First-principles data

Q: What does r2SCAN+rVV10 with HSE06 band edges give for the P-31m Li2ZrF6(10-11)/Pnna BiTaO4(110) interface?
A: The VBO (film relative to the substrate) is -2.52 eV and the CBO (film relative to the substrate) is 2.25 eV.

Q: What does r2SCAN+rVV10 with HSE06 band edges give for the P-3m1 MgBr2(0001)/R-3m KPrO2(0001) interface (remark: 4f levels left out)?
A: The VBO (film relative to the substrate) is -4.88 eV and the CBO (film relative to the substrate) is -4.44 eV.

Q: What does r2SCAN+rVV10 with HSE06 band edges give for the Fm-3m SrO(100)/P4_32_12 ZnP2(001) interface, fit 2?
A: The VBO (film relative to the substrate) is -0.966 eV and the CBO (film relative to the substrate) is 1.68 eV.

Task: estimate the r2SCAN+rVV10 with HSE06 band edges result for the Fm-3m Ar(111)/P-43m Cu3TaS4(110) interface, fit 2.
Answer: VBO (film relative to the substrate) -5.55 eV and CBO (film relative to the substrate) 2.01 eV

Q: What does r2SCAN+rVV10 with HSE06 band edges give for Fm-3m RbF(100) on I41/a SrZnF4(001)?
A: The VBO (film relative to the substrate) is 1.07 eV and the CBO (film relative to the substrate) is 1.15 eV.

Task: estimate the r2SCAN+rVV10 with HSE06 band edges result for the P-31m SrSb2O6(11-20)/R-3m MgB9N(0001) interface, fit 2.
Answer: VBO (film relative to the substrate) -4.00 eV and CBO (film relative to the substrate) -1.49 eV

Task: estimate the r2SCAN+rVV10 with HSE06 band edges result for the Fm-3m CeO2(111)/F-43m GaP(111)A interface, fit 3.
Answer: VBO (film relative to the substrate) -2.43 eV and CBO (film relative to the substrate) -1.16 eV

Q: What does r2SCAN+rVV10 with HSE06 band edges give for the Fm-3m CaSe(100)/Cmc2_1 Al4CO4(010) interface?
A: The VBO (film relative to the substrate) is 2.56 eV and the CBO (film relative to the substrate) is 0.197 eV.

Q: What does r2SCAN+rVV10 with HSE06 band edges give for the P-3m1 BaMg2As2(0001)/P6_3/mmc GaSe(0001) interface?
A: The VBO (film relative to the substrate) is 1.44 eV and the CBO (film relative to the substrate) is 1.22 eV.

Q: What does r2SCAN+rVV10 with HSE06 band edges give for the Pm-3m BaZrO3(100)/P4/nmm PbBrF(001) interface?
A: The VBO (film relative to the substrate) is 1.69 eV and the CBO (film relative to the substrate) is 3.10 eV.

Task: estimate the r2SCAN+rVV10 with HSE06 band edges result for the I4_1/amd TiO2(112)/R-3 La4Ti3O12(10-14) interface, fit 2.
Answer: VBO (film relative to the substrate) -0.845 eV and CBO (film relative to the substrate) -1.75 eV

Task: estimate the r2SCAN+rVV10 with HSE06 band edges result for the R-3m La2GeI2(0001)/F-43m CdTe(111)A interface, fit 2.
Answer: VBO (film relative to the substrate) -0.463 eV and CBO (film relative to the substrate) -1.12 eV

Task: estimate the r2SCAN+rVV10 with HSE06 band edges result for Fm-3m BaF2(111) on Fd-3m Si(111).
Answer: VBO (film relative to the substrate) -6.17 eV and CBO (film relative to the substrate) 1.55 eV

Q: What does r2SCAN+rVV10 with HSE06 band edges give for the P-4m2 InGaP2(100) [zincblende (110)]/P6_3/mmc WSe2(0001) interface, fit 2?
A: The VBO (film relative to the substrate) is -0.179 eV and the CBO (film relative to the substrate) is 0.186 eV.

Task: estimate the r2SCAN+rVV10 with HSE06 band edges result for the F-43m ZnSe(110)/P-4m2 HgCdTe2(100) [zincblende (110)] interface.
Answer: VBO (film relative to the substrate) -0.779 eV and CBO (film relative to the substrate) 1.13 eV

Q: What does r2SCAN+rVV10 with HSE06 band edges give for P63/mmc MoS2(0001) on P21/m V2O5(001)?
A: The VBO (film relative to the substrate) is 2.53 eV and the CBO (film relative to the substrate) is 1.15 eV.